Calculated properties

With r2SCAN+rVV10, we obtain for La2Sn3Bi3 (Pmmm) a reflectivity at 450 nm of 63 %, a reflectivity at 550 nm of 66 %, a reflectivity at 633 nm of 65 % and a reflectivity at 650 nm of 65 %.